First-principles data

crystal; symmetry; functional; result
HfAl2; Fd-3m; r2SCAN meta-GGA; "shortest Al–Al bond length 2.63 Å; shortest Hf–Al bond length 3.08 Å"
K3USb3Se8; R-3m; r2SCAN+rVV10; "shortest U–Se bond length 2.85 Å; shortest Sb–Se bond length 2.88 Å; shortest K–Se bond length 3.27 Å"
CuHf4N3; No. 166; r2SCAN meta-GGA; "shortest Hf–N bond length 2.23 Å; shortest Cu–Hf bond length 2.75 Å"
Mg3Pt3In; No. 166; r2SCAN meta-GGA; "shortest Mg–Pt bond length 2.74 Å; shortest Pt–In bond length 2.74 Å"
Fe3C-type Pt3Si; -; r2SCAN meta-GGA; shortest Pt–Si bond length 2.35 Å
Cs3GaGe2O7; No. 15; r2SCAN meta-GGA; "shortest Ge–O bond length 1.71 Å; shortest Ga–O bond length 1.84 Å; shortest Cs–O bond length 2.93 Å"
AgSnSe2; No. 166; r2SCAN meta-GGA; "shortest Ag–Se bond length 2.82 Å; shortest Sn–Se bond length 2.87 Å"
BiCuTe2; No. 62; r2SCAN+rVV10; "shortest Cu–Te bond length 2.55 Å; shortest Bi–Te bond length 2.91 Å"
Ba2MnAu3Sb4; No. 115; r2SCAN+rVV10; "shortest Au–Sb bond length 2.72 Å; shortest Mn–Sb bond length 2.82 Å; shortest Ba–Au bond length 3.66 Å"
Pt5ZnGe; No. 123; r2SCAN meta-GGA; "shortest Pt–Ge bond length 2.53 Å; shortest Pt–Zn bond length 2.76 Å"
Ti5NbFe4; No. 123; r2SCAN meta-GGA; "shortest Ti–Fe bond length 2.53 Å; shortest Ti–Nb bond length 2.89 Å"
YScPt2Ga2; No. 164; r2SCAN meta-GGA; "shortest Pt–Ga bond length 2.54 Å; shortest Sc–Ga bond length 2.91 Å; shortest Y–Pt bond length 3.15 Å"
Sr3Pd2Ge3; No. 63; r2SCAN meta-GGA; "shortest Pd–Ge bond length 2.54 Å; shortest Sr–Ge bond length 3.16 Å"
Ba3Bi2(PO4)4; C2/c; r2SCAN meta-GGA; "shortest P–O bond length 1.50 Å; shortest Bi–O bond length 2.20 Å; shortest Ba–O bond length 2.70 Å"
CsBe2UF8; No. 155; r2SCAN+U; "shortest Be–F bond length 1.48 Å; shortest U–F bond length 2.34 Å; shortest Cs–F bond length 3.09 Å"
BaCa7Mg5; No. 44; r2SCAN meta-GGA; "shortest Mg–Mg bond length 3.31 Å; shortest Ca–Mg bond length 3.40 Å; shortest Ba–Ca bond length 4.01 Å"
Cs2Rh3S4; No. 69; r2SCAN+rVV10; "shortest Rh–S bond length 2.33 Å; shortest Cs–S bond length 3.53 Å"
Ba5Sn2Te2; No. 64; r2SCAN+rVV10; "shortest Sn–Sn bond length 3.00 Å; shortest Ba–Te bond length 3.56 Å"
Cs2BaIn2I6; No. 12; r2SCAN+rVV10; "shortest In–I bond length 3.08 Å; shortest Ba–I bond length 3.39 Å; shortest Cs–I bond length 3.83 Å"
Sr9In4; No. 87; r2SCAN meta-GGA; shortest Sr–In bond length 3.39 Å
BaGa(PO4)2; No. 12; r2SCAN meta-GGA; "shortest P–O bond length 1.52 Å; shortest Ga–O bond length 1.94 Å; shortest Ba–O bond length 2.77 Å"
alluaudite-type AgNi3(HPO4)2(PO4); -; r2SCAN+U; "shortest H–O bond length 1.05 Å; shortest P–O bond length 1.53 Å; shortest Ni–O bond length 2.04 Å; shortest Ag–O bond length 2.37 Å"
LaMgCu2; No. 166; r2SCAN meta-GGA; "shortest Mg–Cu bond length 2.68 Å; shortest La–Cu bond length 2.87 Å"
TcBr2; No. 12; r2SCAN+rVV10; "shortest Tc–Tc bond length 2.11 Å; shortest Tc–Br bond length 2.53 Å"
La2Pd3GaAs4; P-4m2; r2SCAN meta-GGA; "shortest Pd–As bond length 2.48 Å; shortest Ga–As bond length 2.61 Å; shortest La–As bond length 3.28 Å"
Pb2CuPuO8; No. 12; r2SCAN meta-GGA; "shortest Pu–O bond length 1.83 Å; shortest Cu–O bond length 1.88 Å; shortest Pb–O bond length 2.14 Å"
Ti3PdC; No. 63; r2SCAN meta-GGA; "shortest Ti–C bond length 2.10 Å; shortest Ti–Pd bond length 2.66 Å"
Rb2Hf3OF12; No. 166; r2SCAN meta-GGA; "shortest Hf–F bond length 1.98 Å; shortest Hf–O bond length 2.06 Å; shortest Rb–F bond length 2.70 Å"
Cs2ZnRu(CN)6; No. 225; r2SCAN meta-GGA; "shortest C–N bond length 1.17 Å; shortest Ru–C bond length 2.01 Å; shortest Zn–N bond length 2.12 Å; shortest Cs–N bond length 3.79 Å"
K2NaSbF6; No. 14; r2SCAN meta-GGA; "shortest Sb–F bond length 2.20 Å; shortest Na–F bond length 2.28 Å; shortest K–F bond length 2.66 Å"
AgGeSeS2; No. 12; r2SCAN+rVV10; "shortest Ge–S bond length 2.21 Å; shortest Ge–Se bond length 2.36 Å; shortest Ag–S bond length 2.50 Å"
SrMnRhP2; No. 119; r2SCAN meta-GGA; "shortest Mn–P bond length 2.35 Å; shortest Rh–P bond length 2.35 Å; shortest Sr–P bond length 3.26 Å"